Computed values

organosilicate glass (SiCOH) with CH2 as a quarter of its bridges (modelled as Si32C16O48H32), reaction Si-O + H2 → Si-H + H-O of one molecule with one Si-O bond, at one 1.62 Å bond picked for a low product, with the attacked Si bonded to 4 O, and the leaving O to 2 Si at an angle of 162° to the bond, with the molecule beside it, before it reacts by r2SCAN+rVV10 (remark: the glass is a bond-switching model) -> internuclear distance r between the attacked silicon and the leaving oxygen 1.62 Å, Si(attacked)–H(attacking, from the molecule) distance 3.91 Å, distance between the attacking H of the molecule and the transferred H 0.74 Å, O(leaving)–H(transferred) distance 2.99 Å
phosphosilicate glass with one P to eight Si (modelled as Si32P4O74), reaction Si-O + H2O → Si-OH + H-O of one molecule with one Si-O bond, at one 1.62 Å bond picked as typical, with the attacked Si bonded to 4 O, and the leaving O to 2 Si at an angle of 137° to the bond, with the molecule beside it, before it reacts by r2SCAN+rVV10 (remark: the glass is a bond-switching model) -> internuclear distance r between the attacked silicon and the leaving oxygen 1.63 Å, interatomic distance from the attacked Si center to the O of the reacting molecule 3.83 Å, distance between the O of the molecule and the transferred H 0.97 Å, O(leaving)–H(transferred) distance 5.13 Å
densified amorphous SiO2, reaction Si-O + HF → Si-F + H-O of one molecule with one Si-O bond, at one 1.62 Å bond picked as typical, with the attacked Si bonded to 4 O, and the leaving O to 2 Si at an angle of 139° to the bond, in the product by r2SCAN+rVV10 (remark: the glass is a bond-switching model; the attacked bond doesn't fully break) -> internuclear distance r between the attacked silicon and the leaving oxygen 1.89 Å, interatomic distance from the attacked Si center to the F of the reacting molecule 1.72 Å, distance between the F of the molecule and the transferred H 2.33 Å, O(leaving)–H(transferred) distance 1.00 Å
a-SiO2 with OH:Si = 1:6 (Si36O75H6 cell), reaction Si-O + HCl → Si-Cl + H-O of one molecule with one Si-O bond, pre-reaction complex at one 1.64 Å bond chosen for a low-energy transition state, attacked Si bonded to 4 O, leaving O bonded to 2 Si, Si–O–Si angle 125° by r2SCAN+rVV10 (remark: the glass is a bond-switching model) -> internuclear distance r between the attacked silicon and the leaving oxygen 1.64 Å, interatomic distance from the attacked Si center to the Cl of the reacting molecule 3.57 Å, distance between the Cl of the molecule and the transferred H 1.29 Å, O(leaving)–H(transferred) distance 4.00 Å
OSG network (SiCOH) of composition Si27C18O45H54 with 1.5 silicon atoms per CH3 group, reaction Si-O + H2S → Si-SH + H-O of one molecule with one Si-O bond, at one typical 1.62 Å bond of the attacked SiO4 unit, leaving O shared by 2 Si with a bond angle of 139°, product-state values by r2SCAN+rVV10 (remark: the glass is a bond-switching model) -> internuclear distance r between the attacked silicon and the leaving oxygen 3.22 Å, interatomic distance from the attacked Si center to the S of the reacting molecule 2.11 Å, distance between the S of the molecule and the transferred H 3.43 Å, O(leaving)–H(transferred) distance 0.97 Å
organosilicate glass (SiCOH) with CH3/Si = 1/3 (Si30C10O55H30 model), reaction Si-O + HF → Si-F + H-O of one molecule with one Si-O bond, encounter complex before reaction at one typical 1.61 Å bond, first shell of attacked Si: 4 O, of departing O: 2 Si, angle at O 132° by r2SCAN+rVV10 (remark: the glass is a bond-switching model) -> internuclear distance r between the attacked silicon and the leaving oxygen 1.61 Å, interatomic distance from the attacked Si center to the F of the reacting molecule 3.67 Å, distance between the F of the molecule and the transferred H 0.95 Å, O(leaving)–H(transferred) distance 3.78 Å